[r2SCAN meta-GGA] monoclinic Hf4Rh2In5 [P2/m]: R(450 nm) = 51 %, R(550 nm) = 53 %, R(633 nm) = 58 %, R(650 nm) = 58 %
[r2SCAN meta-GGA] C14 Laves phase LuOs2: DOS at EF with SOC = 0.95 per eV per atom, cohesive energy Ec including the spin-orbit interaction = 7.03 eV atom⁻¹
[HSE06 hybrid DFT] tetragonal Rb2ClF6 [I4/mmm]: theoretical smallest direct band-gap energy Eg,dir = 2.06 eV
[r2SCAN meta-GGA] monoclinic MgPt3Si [Cm]: N_5d(EF) of Pt in states/(eV·Pt atom) = 0.19, N_3p(EF) of Si in states/(eV·Si atom) = 0.27
[r2SCAN meta-GGA] tetragonal TbMn2Si2 [I4/mmm]: stiffness matrix element C11 = 145 GPa, stiffness matrix element C12 = 52.6 GPa, stiffness matrix element C13 = 41.2 GPa, stiffness matrix element C33 = 193 GPa, stiffness matrix element C44 = 90.6 GPa, stiffness matrix element C66 = 80.0 GPa
[r2SCAN meta-GGA] orthorhombic LiPd3Al [Cmcm]: ε1 at 633 nm = -9.5, imaginary part of the dielectric function at 633 nm = 13
[r2SCAN meta-GGA] hexagonal La10Sn3P3 [P-62m]: EFG tensor eigenvalue Vzz for Sn = 5.96 ×10²¹ V/m², Sn-site field-gradient asymmetry parameter = 0.16, EFG tensor eigenvalue Vzz for P = 1.84 ×10²¹ V/m², P-site field-gradient asymmetry parameter = 0.94
[r2SCAN+rVV10] triclinic C18H13ClN2O [P-1]: mean Bader atomic volume of carbon = 10.0 Å3, mean Bader atomic volume of hydrogen = 6.5 Å3, mean Bader atomic volume of oxygen = 16.0 Å3, mean Bader atomic volume of nitrogen = 18.9 Å3, mean Bader atomic volume of chlorine = 31.6 Å3
[r2SCAN+U] Sr2Fe2(PO4)3F2 [P-1]: average net Bader charge per Sr atom = 1.73 e, average net Bader charge per Fe atom = 2.07 e, average net Bader charge per P atom = 3.89 e, average net Bader charge per O atom = -1.47 e, average net Bader charge per F atom = -0.83 e
[r2SCAN meta-GGA] monoclinic K3(S2O7)(HSO4) [P21/c]: EFG tensor eigenvalue Vzz for H = 2.56 ×10²¹ V/m², H-site field-gradient asymmetry parameter = 0.19, absolute value of eQV_zz/h at the hydrogen nucleus = 0.177 MHz, highest H NQR frequency = 0.141 MHz
[r2SCAN+rVV10] triclinic Tl2Hg2Se2S [P-1]: normalized first moment of the occupied Se 4p projected density of states about the VBM = -2.13 eV, occupation n_3p per S atom = 4.8, normalized first moment of the occupied S 3p projected density of states about the VBM = -2.37 eV
[r2SCAN meta-GGA] tetragonal MgPt5Ga [P4/mmm]: maximum ρλ over the transport axes = 9.39 ×10⁻¹⁶ Ω m²
[r2SCAN+rVV10] Ba6BiPo2I3 [C2/m]: volume = 44.2 Å³ per atom
[r2SCAN+rVV10 shifted to the HSE06 gap] triclinic C5H10Cl4N3O2P3 [P-1]: direct absorption edge (α = 1 μm⁻¹) = 6.26 eV, theoretical onset energy in excess of the band gap Eg = 0.49 eV, direct absorption edge (α = 10 μm⁻¹) = 7.34 eV, α_dir(589 nm) = 0.00 per μm, ideal PCE at 0.5 μm absorber thickness (direct transitions only) = 0.0 %
[r2SCAN meta-GGA] orthorhombic GdFeSb3 [Pbcm]: maximum spin moment within an atomic sphere = 7.13 Bohr magnetons, stabilization energy of the best altermagnetic state over the best competing magnetic state = -14 meV per magnetic atom
[r2SCAN+rVV10 shifted to the HSE06 gap] triclinic C9H10EuN3O9 [P-1]: index of refraction at 46° to the a-axis for a wavelength of 589 nm = 1.54, refractive index at 20° from [001] at a wavelength of 589 nm = 1.79, index of refraction at 56° to the a-axis for a wavelength of 589 nm = 1.87